- triclinic CO6Sr2W (P-1): vdW-DF3-opt1 computed smallest direct gap 1.449 eV
- Ba2SnPbO6 (C2/m): HSE computed smallest direct gap 1.401 eV
- orthorhombic I3Rb2Tl (Immm), (001) biaxial strain, ε = +0.75%: evGW0@r2SCAN computed smallest direct gap 5.711 eV
- CdI2-type S2Si (P-3m1), under 1.5 GPa: LDA (VWN) computed smallest direct gap 1.841 eV
- MgAl2O4 (R3m): SCAN computed smallest direct gap 5.431 eV
- anticotunnite Li2O: r²SCAN computed smallest direct gap 6.744 eV
- orthorhombic BiInO3 (Pna21), (010)-plane biaxial strain: +1.5%, cell clamped out of plane: HSE computed smallest direct gap 4.321 eV
- 4H-SZn: vdW-DF3-opt1 computed smallest direct gap 2.035 eV [expt.: band gap 3.85 eV (4H)]
- orthorhombic MgO3Sn (Cmcm): HSE computed smallest direct gap 3.832 eV
- orthorhombic AlAsIn3P3 (Amm2), (010) biaxial strain, ε = -1.2%: DD-RSH-CAM computed smallest direct gap 1.758 eV
- cubic F2Mg (Pa-3), under 4 GPa: r²SCAN computed smallest direct gap 8.324 eV [expt.: F2Mg (P42/mnm) at ambient pressure: band gap 12.2 eV]
- orthorhombic O3Sc2 (Pbcn): DD-r2SCANH computed smallest direct gap 6.292 eV [expt.: O3Sc2 (Ia-3): band gap 5.9 eV (single crystal)]